{"compound": "SrAsH", "space_group": "R3m", "method": "PBEsol+D3", "electron effective mass [electron masses]": 0.32}
{"compound": "scandium thallium indium selenide Sc₃Tl₂InSe₆", "space_group": "C2/m", "method": "r²SCAN+rVV10", "remark": "doubtful", "electron effective mass [electron masses]": 0.79}
{"compound": "SnHg2Zn2Te5", "space_group": "R3m", "method": "HLE17", "electron effective mass [electron masses]": 0.11}
{"compound": "magnesium calcium iodide Mg₂CaI₆", "space_group": "C2/m", "method": "r²SCAN+D4", "remark": "doubtful", "electron effective mass [electron masses]": 0.80}
{"compound": "indium gallium phosphide In₂Ga₅P₇", "space_group": "R3m", "method": "LDA", "electron effective mass [electron masses]": 0.15}
{"compound": "Pb₅S₃Se₂", "space_group": "Immm", "method": "LDA", "remark": "doubtful: the gap is so narrow that the bands may be inverted", "electron effective mass [electron masses]": 0.11}
{"compound": "AuBiOSe", "space_group": "P4/nmm", "method": "r²SCAN+D3(BJ)", "electron effective mass [electron masses]": 0.22}
{"compound": "Sr2SnPbO6", "space_group": "Cm", "method": "vdW-DF", "electron effective mass [electron masses]": 0.35}
{"compound": "Fr2KH3", "space_group": "I4/mmm", "method": "PBEsol", "electron effective mass [electron masses]": 0.48}
{"compound": "tin zirconium chloride SnZrCl₆", "space_group": "R3̄", "method": "r2SCAN", "electron effective mass [electron masses]": 0.70}
{"compound": "CsKLiInCl6", "space_group": "P3m1", "method": "PBEsol+D3", "electron effective mass [electron masses]": 0.63}
{"compound": "BaSrCa₂O₂Se₂", "space_group": "P3m1", "method": "LDA", "electron effective mass [electron masses]": 0.32}